solution-phase reaction H₂O + Ge(SiH₃)₄ → Ge(OH)(SiH₃)₃ + SiH₄ (solvent: water), undissociated molecules at 1 mol/L in pure water, no explicit solvent / DLPNO-CCSD(T)/CBS//B3LYP-D4 plus ωB97M-V/SMD solvation (remark: checked against only a few measurements) / ΔG_rxn at 25 °C: 25.6 kJ mol⁻¹
the gas-phase dissociative ionization e⁻ + SiClBr3 → SiBr3⁺ + Cl + 2 e⁻ / PBE0-D3(BJ)//ωB97X-D3(BJ) (remark: not checked against measurements) / thermochemical onset at 0 K: 12.06 eV
amorphous Al₂O₃ surface with an OH density of 7.2 nm⁻², reaction O-H* + InCp → O-In* + CpH (InCp = (cyclopentadienyl)indium), 1.11 nm² cell, gas at 10 Pa / transition-state theory on r2SCAN+rVV10 (remark: not checked against measurements; one patch of a glass that a learned potential made; the slab has a lower form) / Arrhenius desorption energy E_des of the gaseous product, T = 250 °C: 0.44 eV / log10(ν_des / s⁻¹) of the gaseous product at 250 °C: 16.3 / lg(k_des/s⁻¹) for gaseous product desorption, T = 250 °C: 12.1
amorphous indium gallium zinc oxide with an atomic ratio of In:Ga:Zn = 10:1:1, O atom (neighbours Ga at 1.85 Å (which has 4 O), In at 2.04 Å (5 O), In at 2.22 Å (5 O); 2.87 Å from the defect) at an O vacancy (charge +2; the missing O was bonded to 3 In; nearest metals In at 2.3 Å, In at 2.5 Å, In at 3.0 Å, In at 3.2 Å and In at 3.5 Å), 1 eV broadening, energy scale calibrated to ZnO's measured peak / LAK with a full core hole on r2SCAN geometries (remark: not checked against measurements; a learned potential made the glass) / O K-edge XANES peak height (absolute cross section, peak 1 of 3): 0.70 Mb / X-ray absorption cross-section σ at the 2nd of 3 O K-edge peaks: 0.72 Mb / O K-edge absorption cross section at the 3rd of 3 peaks: 0.76 Mb
uncovered Cu(111) surface, reaction MoCl5 → MoCl4* + Cl* (dissociative adsorption), 0.88 nm² cell / RPBE//r2SCAN+rVV10 (remark: r2SCAN+rVV10 missed its lab check on barriers) / activation energy from the adsorbed state: 0.20 eV / saddle-point energy relative to the separated reactants: -0.62 eV / energy barrier of the reverse step: 0.14 eV
the reaction SiCH3* + H* → CH4* + Si* on Ir(111) / optB88-vdW//rev-vdW-DF2 (remark: the same calculation in rev-vdW-DF2 missed its lab check) / E_TS − E_IS, with the reactants adsorbed separately as the initial state: 2.21 eV
amorphous indium gallium zinc oxide with an atomic ratio of In:Ga:Zn = 3:1:2, O atom (neighbours Zn at 1.99 Å (which has 4 O), In at 2.14 Å (5 O), In at 2.30 Å (5 O), In at 2.39 Å (4 O); 2.97 Å from the defect) at an O vacancy (charge 0; the missing O was bonded to 3 In and 1 Zn; nearest metals Zn at 1.5 Å, In at 2.0 Å, In at 2.4 Å, In at 2.7 Å and In at 3.4 Å), 1 eV broadening, energy scale calibrated to ZnO's measured peak / r2SCAN with a full core hole (remark: such values missed their lab check; a learned potential made the glass; includes a lasting rearrangement of the glass) / rising-edge energy at 0.25 Mb in the O K-edge absorption spectrum: 530.95 eV / E_centroid (O K-edge XAS, 528–548 eV): 538.12 eV / location of the 1st of 2 maxima in the O K-edge absorption cross-section: 534.7 eV / O K-edge absorption peak energy (2nd of 2 peaks): 536.8 eV
V3B4 (Immm), (101) top surface, current along [010], single crystal with fully diffuse surfaces / r2SCAN + a Boltzmann size-effect model (remark: not checked against measurements; its bulk resistivity comes from a calculation that missed its lab check) / square-wire resistivity at 295 K and 5 nm linewidth: 32.4 μΩ cm / square-wire resistivity at 295 K and 10 nm linewidth: 21.7 μΩ cm / square-wire resistivity at 295 K and 20 nm linewidth: 16.2 μΩ cm
monoclinic Ga₂O₃, substitutional phosphorus on the oxygen site, in its lowest form at each charge / HSE (remark: its two charges lie on unlike sites or axes; not checked against measurements) / thermodynamic transition level ε(+1/-1) relative to the valence band maximum at a hydrostatic volumetric strain of -1.5%: 3.149 eV / thermodynamic transition level ε(+1/-1) relative to the valence band maximum at a hydrostatic volumetric strain of +1.5%: 3.163 eV / Fermi level above E_V at which the stable charge state changes between +1 and -1, with -2% biaxial strain in the (001) plane: 2.888 eV / Fermi level above E_V at which the stable charge state changes between +1 and -1, with +2% biaxial strain in the (001) plane: 3.334 eV / (+1/-1) charge transition level above the VBM at -1% strain under uniaxial stress along [100]: 3.088 eV / (+1/-1) charge transition level above the VBM at +1% strain under uniaxial stress along [100]: 3.218 eV
amorphous indium gallium zinc oxide with an atomic ratio of In:Ga:Zn = 2:1:2, Zn atom (bonded to 4 O; 3.19 Å from the defect) at an O vacancy (charge +2; the missing O was bonded to 1 Ga and 3 Zn; nearest metals Ga at 2.1 Å, Zn at 2.2 Å, Zn at 2.3 Å, Zn at 2.7 Å and Zn at 3.2 Å) / LAK on r2SCAN geometries (remark: such values missed their lab check; a learned potential made the glass; includes a lasting rearrangement of the glass) / ⁶⁷Zn quadrupolar coupling constant C_Q: 25.4 MHz
polar Pca2₁ phase of ZrO₂ with 3.12 cat.% In and 3.12 cat.% Nb, stress-free, one quasi-random Zr30InNbO64 cell, uniform polarization reversal with oxygen crossing the cation planes, through Pbcm / r2SCAN+rVV10 / transition-state volume per cation: 33.01 Å^3 / calculated bandgap (at the transition state): 3.78 eV
(1̄11) facet of monoclinic HfO₂ hydroxylated to 2.3 terminal and 2.3 bridging OH sites per nm², band of the rock of CH3 bonded to Si (the higher in wavenumber of 2 such; 3 modes per cell) at the reacting site after the step O-H* + SiMe2(NMe2)2 → O-SiMe2(NMe2)* + HNMe2, 1.3 nm² cell / r2SCAN+rVV10 (remark: not checked against measurements; the product may have lower forms) / absolute IR intensity A per cell (E-field perpendicular to the surface): 44 km/mol